Simulation summary

Within PBEsol, Na3In (Fm-3m, cubic) is found to have a mean atomic volume of 29 Å³/atom. TlSe-type In0.5Ga0.5Se (under biaxial strain of -0.75% in the (110) plane) was studied in LDA, where its mean atomic volume equals 24 Å³/atom.